crystal  system  method  remark  result
reaction IrBr2(g) + e⁻ → IrBr⁻(g) + Br(g)  -  PBE0-D3(BJ)//ωB97X-D3(BJ)  not checked against measurements; a ground state's spin is unsure  thermodynamic threshold (T = 0 K) 1.57 eV
gaseous BrO2  name: bromine dioxide  PBE0-D3(BJ)//ωB97X-D3(BJ)  not checked against measurements  ionization energy without geometry relaxation 10.56 eV; adiabatic IP 10.55 eV; EA_v 2.07 eV; AEA 2.34 eV; anion VDE 2.49 eV
amorphous InGaZnO4 surface bearing 6.9 OH groups per nm²  reaction O-Ga(NMe2)2* + H2O → O-Ga(NMe2)(OH)* + HNMe2 (co-reactant's ligand exchange; following O-H* + Ga(NMe2)3 → O-Ga(NMe2)2* + HNMe2; the grafted Ga is bonded to one O and one OH of the surface), surface supercell of 1.16 nm²  transition-state theory on rev-vdW-DF2//r²SCAN+rVV10  r2SCAN+rVV10 missed its lab check on barriers; a higher saddle may lie on the way; a lower path may exist; one patch of a glass that a learned potential made  log10 of the gas-surface reaction rate in s⁻¹ per free site at a reactant gas pressure of 1 Torr and 100 °C 1.6; log10 of the gas-surface reaction rate in s⁻¹ per free site at a reactant gas pressure of 1 Torr and 200 °C 1.8; log10 of the gas-surface reaction rate in s⁻¹ per free site at a reactant gas pressure of 1 Torr and 300 °C 2.0; log10 of the gas-surface reaction rate in s⁻¹ per free site at a reactant gas pressure of 1 Torr and 400 °C 2.1; log10 of the rate constant in s⁻¹ from the adsorbed state at 100 °C 5.0; log10 of the rate constant in s⁻¹ from the adsorbed state at 200 °C 6.6
electron-attachment-induced NCO loss from gas-phase SiH(NCO) giving SiH⁻  -  r²SCAN-D4//ωB97X-D3(BJ)  not checked against measurements  thermodynamic threshold (T = 0 K) 3.14 eV
an isolated pair of neutral Na and Cl atoms  lowest electronic state found, head-on collision, by centre-of-mass energy  scalar-relativistic Hartree-Fock  not checked against measurements  r_min at 1 eV 1.714 Å; r_min at 3 eV 1.625 Å; r_min at 10 eV 1.432 Å; r_min at 30 eV 1.143 Å; r_min at 100 eV 0.816 Å; r_min at 300 eV 0.597 Å
a-SiO2 with an OH site density of 4.1 sites/nm²  reaction [CH3O3S]* + Ru(tmm)(CO)3 → [CH3O3S]Ru(tmm)(CO)2* + CO (Ru(tmm)(CO)3 = tricarbonyl(trimethylenemethane)ruthenium) at a full inhibitor layer of methanesulfonic acid (bound by MeSO3H + OH* → CH3SO3* + H2O; 3.4 per nm²), less one molecule per cell,, cell footprint 1.45 nm², gas pressure set to 10 Pa  transition-state theory on r²SCAN+rVV10  not checked against measurements; an unconfirmed saddle; one patch of a glass that a learned potential made; the slab has a lower form; with estimated vibrations  log10(net TOF / s⁻¹) at 150 °C, without competing reactions -17.0; log10(net TOF / s⁻¹) at 250 °C, without competing reactions -14.1; log10(net TOF / s⁻¹) at 350 °C, without competing reactions -12.1
amorphous In-Ga-Zn oxide (In:Ga:Zn = 2:2:1)  O atom (bonded to 4 In; to 2 In and 1 Zn without the defect; 3.47 Å from the defect) at interstitial H (charge -1; as a hydroxyl; nearest metals In at 2.5 Å, Zn at 2.5 Å, In at 2.9 Å, Zn at 3.0 Å and In at 3.2 Å)  DFT-r2SCAN  not checked against measurements; a learned potential made the glass; metals trap two of the electrons, and in HSE06 such forms are almost never as stable as charge +1; includes a lasting rearrangement of the glass; without the cell's charged background, about 0.2 eV higher per unit of positive charge; with the core hole its sign may differ  O 1s BE shift (initial state only) vs. mean O BE of the defect-free film 0.12 eV; initial-state contribution to the O 1s binding energy shift, referenced to the same atom with no defect present 0.19 eV
4H-SiC  F at the C position, ground-state structure at each charge state q  DFT-HSE06  not checked against measurements  formation energy change ΔE_form at the VBM for defect charge +1 and a -1.5% hydrostatic change in cell volume 95 meV; formation energy change ΔE_form at the VBM for defect charge +1 and a +1.5% hydrostatic change in cell volume -97 meV; strain-induced shift in formation energy under -2% in-plane biaxial strain on (001), q = +1, EF = E_VBM 119 meV; strain-induced shift in formation energy under +2% in-plane biaxial strain on (001), q = +1, EF = E_VBM -111 meV; change in defect formation energy at -1% strain under uniaxial stress along [100] for charge state +1, most favorable orientation, Fermi level at the VBM -38 meV; change in defect formation energy at +1% strain under uniaxial stress along [100] for charge state +1, most favorable orientation, Fermi level at the VBM -56 meV
clean Ge0.875Sn0.125(001)-(2×1), coherently strained to the Ge lattice constant (−1.9%)  reaction Si2H6(g) → Si2H5* + H* (dissociative adsorption) at the two atoms of one dimer (bare Ge and bare Ge), surface supercell of 2.56 nm²  RPBE//r²SCAN+rVV10  not checked against measurements; one random arrangement of the alloy  adsorption energy before reaction (negative if bound) 0.29 eV; reaction energy relative to the separated reactants -0.65 eV
dissociation of SiOC(CH3)(CHC(CH3)(O))* into acac* and Si* on Ir(211)  acac: acetylacetonate  harmonic transition-state theory on optB88-vdW//rev-vdW-DF2  the same calculation in rev-vdW-DF2 missed its lab check on barriers; a much lower path may exist; an earlier saddle may be higher; no saddle, and the path may rise further  log10 of the rate constant of the forward reaction in s⁻¹ at 200 °C -0.4; log10 of the rate constant of the forward reaction in s⁻¹ at 300 °C 2.1; log10 of the rate constant of the forward reaction in s⁻¹ at 400 °C 3.7; base-10 logarithm of the per-site reverse rate constant in s⁻¹ at 300 °C and unit coverages 2.6
free pair of neutral cobalt and nickel atoms  lowest potential curve found, separated-atom asymptote set to zero  scalar-relativistic r²SCAN  not checked against measurements  potential energy of interaction with the atoms 0.6 Å apart 605.0 eV; potential energy of interaction with the atoms 0.7 Å apart 336.3 eV
an isolated pair of neutral V and Zn atoms  lowest electronic state found, relative to the separate atoms  scalar-relativistic LDA  not checked against measurements  potential energy of interaction with the atoms 2 Å apart 0.300 eV; potential energy of interaction with the atoms 2.2 Å apart -0.446 eV; potential energy of interaction with the atoms 2.4 Å apart -0.751 eV
gaseous AsOI  name: iodooxoarsenic  binary-encounter-Bethe (BEB) theory on Hartree-Fock orbitals with an ωB97M-V threshold  not checked against measurements  total electron ionization (EI) cross-section maximum 9.61 Å²; electron energy at the ionization cross section maximum 64 eV
layered perovskite Sr2TiO4 (Ruddlesden-Popper) with 1 La and 1 Na in place of Sr for every 4 formula units  lowest arrangement found, stress-free, space group Cm, the ideal Ruddlesden-Popper cell's axes a ≤ b  DFT-PBEsol  the same calculation in PBEsol on the r2SCAN+rVV10 structure missed its lab check  high-frequency dielectric constant along a 5.12; ε∞ along b 5.12; clamped-ion dielectric constant in the c direction 4.74
one Ru atom adsorbed on the bare (0001) surface of α-Al2O3  -  HSE06//r²SCAN+rVV10  the same calculation in r2SCAN+rVV10 missed its lab check on barriers; assumes that the spin changes freely along the path; functionals disagree on its spin  minimum activation energy for surface diffusion by hopping 0.270 eV
Mo growth on Mo(321) by thermal ALD, half-cycle A: MoF6, half-cycle B: B2H6  doses: 10 Pa for 2 s then 100 Pa for 10 s, with 5 s purges  a mean-field microkinetic model on r²SCAN+rVV10//rev-vdW-DF2 (worse than guessing on published processes)  this model missed its lab check; every site acts as a step edge in the model; saturation is unsure, as dense layers rebuild the surface; no growth of Mo; that may be false, as this functional puts deposition too far uphill  net Mo atom uptake per ALD cycle at 100 °C 0.00 atoms/nm²